{"formula": "In4GaAl2P7", "sg": "R3m, No. 160", "case": "under 1 GPa pressure", "xc": "GGA-PBEsol", "calculated smallest direct gap [eV]": 0.879}
{"formula": "SiTi", "sg": "Fm-3m, No. 225", "xc": "GGA-PBE", "N(E_F) [states/eV per atom]": 0.280, "average Fermi velocity [10⁵ m/s]": 3.229}
{"formula": "AgInTcCl6", "sg": "R3", "xc": "DFT-LDA", "average DOS within approximately ±0.2 eV of the Fermi level [states/eV per atom]": 0.787}
{"formula": "ordered Mg0.5Cd0.5O", "sg": "P4/mmm, No. 123", "xc": "GGA-PBEsol", "elastic constant C33 [GPa]": 241.1, "elastic constant C44 [GPa]": 72.56, "VRH Poisson's ratio": 0.298, "longitudinal acoustic velocity (polycrystalline average) [km s⁻¹]": 6.365, "transverse wave speed c_T in a polycrystalline solid [km s⁻¹]": 3.417, "Debye characteristic temperature from elastic data [K]": 502.0}
{"formula": "Ca3Cu2FeO6", "sg": "P4/mmm", "case": "+1% biaxial strain in the (001) plane", "xc": "GGA-PBEsol", "net magnetization [μB per atom]": 0.27}
{"formula": "TaMoCo6", "sg": "P4/mmm, No. 123", "case": "+1.5% (001) biaxial strain", "xc": "GGA-PBE", "average DOS within approximately ±0.2 eV of the Fermi level [states/eV per atom]": 0.870, "electron spin polarization in an energy window around E_F [%]": -3.10, "highest spin magnetic moment among all atomic sites [μB]": 0.401, "strain energy E_s [meV atom⁻¹]": 5.648, "mean in-plane stress σ_∥ (positive = tensile) [GPa]": 5.146}
{"formula": "AgCoPdSn", "sg": "Pm, No. 6", "xc": "GGA-PBEsol", "average DOS within approximately ±0.2 eV of the Fermi level [states/eV per atom]": 0.886, "electron spin polarization in an energy window around E_F [%]": -54.62, "highest spin magnetic moment among all atomic sites [μB]": 1.326}
{"formula": "MgGeO3", "sg": "C2/m, No. 12", "xc": "GLLB-SC", "conduction-band effective mass [m0]": 0.42}